First-principles data

| Compound | Symmetry | System | Method | Remark | Result |
|---|---|---|---|---|---|
| amorphous 3:2:1 indium-gallium-zinc oxide | - | Zn atom (with a share of the trapped electrons; neighbours O at 1.91, 2.01 and 2.17 Å; nearest metal Ga at 2.39 Å; 1.48 Å from the defect) at an O vacancy with one H 3.5 Å away (charge -1; as H on metal; the missing O was bonded to 1 Ga and 3 Zn; the metals nearest to the vacant site are Zn at 1.5 Å, Ga at 1.7 Å, Zn at 2.0 Å, In at 3.3 Å and Ga at 3.5 Å) | LAK on r2SCAN geometries | such values missed their lab check; a learned potential made the glass; metals trap two of the electrons, and in HSE06 such forms are almost never as stable as charge +1; the sign means little, as η is near 1 | quadrupole coupling C_Q of ⁶⁷Zn 28.1 MHz; field-gradient asymmetry η 0.93 |
| Si(100)-(2×1), with one H on each dimer atom | - | band of the rock of CH3 bonded to N (the 2nd highest in wavenumber of 3 such; one mode per cell) at the reacting site after the step Si-H* + Mo(NtBu)2(NMe2)2 → Si-Mo(NtBu)2(NMe2)* + HNMe2, 1.2 nm² cell | rev-vdW-DF2 | not checked against measurements; the product may have lower forms | infrared intensity (per cell, field normal to the surface) 0.2 km/mol |
| gaseous Pd(acac) | - | name: (acetylacetonato)palladium | G0W0@ωB97X-D3(BJ)//ωB97X-D3(BJ) | not checked against measurements | binding energy of occupied level 13 (counted from the highest, with levels of like energy grouped) 12.4 eV; binding energy of occupied level 14 (counted from the highest, with levels of like energy grouped) 12.9 eV; binding energy of occupied level 15 (counted from the highest, with levels of like energy grouped) 13.6 eV; binding energy of occupied level 16 (counted from the highest, with levels of like energy grouped) 13.6 eV; binding energy of occupied level 17 (counted from the highest, with levels of like energy grouped) 14.2 eV; binding energy of occupied level 18 (counted from the highest, with levels of like energy grouped) 14.4 eV |
| O vacancy with added H near the amorphous Al$_{2}$O$_{3}$/amorphous SiO$_{2}$ interface | - | in the amorphous Al$_{2}$O$_{3}$, 2.1 Å away from interface 1 | r2SCAN meta-GGA | one site in one model; an unsure charge correction; a lower structure may be missing; not checked against measurements | binding energy (positive if bound) relative to interstitial H 2.1 Å into the amorphous Al2O3 (Fermi level at mid-gap of amorphous Al2O3) 1.10 eV |
| hydroxylated monoclinic HfO2(-111), with 2.3 terminal OH and 2.3 bridging OH per nm² | - | band of the C-C stretch of CH3 bonded to C (2 modes per cell) at the reacting site after the step O-H* + AlEt3 → O-AlEt2* + C2H6, 1.3 nm² cell | r2SCAN+rVV10 | the product may have lower forms | mean length of the stretching bonds 1.535 Å; Cartesian force constant between the bond's two atoms (along the bond) 17.2 eV/Å² |
| a-InGaO (In:Ga = 1:1) | - | In atom (bonded to 5 O; to 6 O without the defect; 2.63 Å from the defect) at an O vacancy (charge 0; the missing O was bonded to 3 In and 1 Ga; nearest metals Ga at 1.6 Å, In at 2.1 Å, In at 2.6 Å, In at 2.6 Å and Ga at 3.6 Å) | r2SCAN meta-GGA | not checked against measurements; a learned potential made the glass; with the core hole its sign may differ | initial-state In 1s binding-energy shift (relative to its element's mean in the defect-free film) 0.30 eV; initial-state In 1s binding-energy shift (relative to the same atom without the defect) 0.09 eV |
| amorphous In-Ga-Zn oxide (In:Ga:Zn = 1:4:1) | - | O atom (neighbours Ga at 1.90 Å (which has 4 O), Zn at 1.92 Å (4 O), Ga at 1.95 Å (5 O), Zn at 2.40 Å (4 O); 2.44 Å from the defect) at interstitial H (charge -1; as H on metal; nearest metals Ga at 1.7 Å, Zn at 1.9 Å, Zn at 2.6 Å, Ga at 3.1 Å and Ga at 3.3 Å) | LAK ΔSCF on r2SCAN geometries | not checked against measurements; a learned potential made the glass; usually not the lowest form at this charge; without the cell's charged background, about 0.2 eV higher per unit of positive charge | core-level O 1s binding-energy shift (relative to its element's mean in the defect-free film) -0.52 eV |
| MnCl$_{2}$(10-14) slab | - | reaction Mn* + 2 Cl* + N2H4(g) → Mn vacancy + MnCl2(N2H4)(g) at a top Mn atom (originally bonded to 5 Cl), 1.58 nm² surface cell | rev-vdW-DF2//r2SCAN+rVV10 | not checked against measurements | overall reaction energy per atom removed 1.26 eV |
| beta-gallium(III) oxide | C2/m, No. 12 | defect pair of a fluorine atom occupying an oxygen lattice site and an iron atom occupying a gallium lattice site, charge 0, spin 2, on the O site with 3 Ga at a mean 1.91 Å and the Ga site with 6 O at a mean 2.00 Å, about C1 symmetry, nucleus: O with 2 Ga at 1.81 to 1.82 Å and 1 Fe at 1.98 Å, 1.98 Å from the atom with the most spin | r2SCAN on HSE06 geometries | in a test radical the isotropic part was over 25% off the all-electron value | isotropic ¹⁷O hyperfine coupling a -15.4 MHz; axial ¹⁷O hyperfine coupling b (A∥ = a + 2b) -1.11 MHz |
| La substituting for Si close to the interface of SiO$_{2}$ with the polar 4H-SiC surfaces | - | 0.9 Å into the 4H-SiC from interface 2, the C face, (000-1), of 4H-SiC against SiO2, at a site bonded to 4 C, Fermi level at the VBM of 4H-SiC, against double hcp La and Si | r2SCAN meta-GGA | one site in one model; includes a wider rearrangement of the stack; not converged with the cell's size; not checked against measurements | formation energy (charge -2) 8.96 eV |
| cubic ruthenium monosilicide | Pm-3m, No. 221 | vacancy-mediated calcium diffusion, substituting for Si, as a complex with a vacant Si site | optB86b-vdW on r2SCAN geometries | not checked against measurements; may not be converged with the cell's size | solute-vacancy binding energy (positive if they attract) -0.13 eV |
| α-quartz GeO2 | P3121 | Al on Ge's site next to interstitial H, charge 0, C1 symmetry, local vibrational mode: the highest of 6, mainly a stretch of O-H | r2SCAN meta-GGA | the neighbours' giving way would lower it by roughly 2% | anharmonic fundamental wavenumber (along this mode alone) 3218 cm-1; anharmonic first-overtone wavenumber 6188 cm-1; anharmonic fundamental wavenumber (with D in place of H) 2390 cm-1; anharmonic H/D wavenumber ratio 1.346; anharmonic change of the wavenumber (from the harmonic one) -6.5 % |